Computed values

bare tungsten(110), reaction HfCp(OMe)3 → Hf(C5H5)(OMe)2* + OMe* (HfCp(OMe)3 = (cyclopentadienyl)trimethoxohafnium) at a full inhibitor layer of acetylacetone (enol) (bound by Hacac → C5H7O2* + ½ H2; 2.7 per nm²), 1.48 nm² cell by r²SCAN+rVV10 -> reacting Hf···O separation at the transition state 2.68 Å, reacting Hf···W separation at the transition state 4.30 Å, reacting O···W separation at the transition state 2.12 Å
amorphous Si3N4 surface with 4.3 NH2 nm⁻² and 4.3 NH nm⁻², reaction [CHO2]* + HfCl4 → Cl* + [CHO2]HfCl3 at a full inhibitor layer of HCOOH (bound by HCOOH + NH2* → CHO2* + NH3; 4.3 per nm²), less one molecule per cell,, 1.16 nm² cell by r²SCAN+rVV10 (remark: an unconfirmed saddle; one patch of a glass that a learned potential made; the slab has a lower form) -> reacting Hf···O separation at the transition state 2.25 Å, reacting Cl···Si separation at the transition state 2.39 Å, reacting Hf···Cl separation at the transition state 2.55 Å, reacting O···Si separation at the transition state 2.75 Å
amorphous HfO2 with 6.7 OH per nm², reaction [C2H3O2]* + HfCp2Cl2 → Cl* + [C2H3O2]Hf(C5H5)2Cl* (HfCp2Cl2 = dichlorobis(cyclopentadienyl)hafnium) at a full inhibitor layer of acetic acid (bound by AcOH + OH* → C2H3O2* + H2O; 6.7 per nm²), 1.19 nm² cell by r²SCAN+rVV10 (remark: an unconfirmed saddle; one patch of a glass that a learned potential made) -> reacting Hf···O separation at the transition state 2.89 Å, shorter active Cl-Hf distance in the transition state 2.49 Å, d_long(Cl-Hf) of the reacting pairs at the TS 3.14 Å
bare ruthenium(0001), reaction [C3H7O]* + Hf(NMe2)4 → NMe2* + [C3H7O]Hf(NMe2)3 (Hf(NMe2)4 = tetrakis(dimethylamido)hafnium) at a full inhibitor layer of isopropanol (bound by iPrOH → C3H7O* + ½ H2; 3.8 per nm²), 1.57 nm² cell by r²SCAN+rVV10 -> reacting Hf···O separation at the transition state 2.01 Å, reacting Hf···N separation at the transition state 2.40 Å, reacting N···Ru separation at the transition state 3.15 Å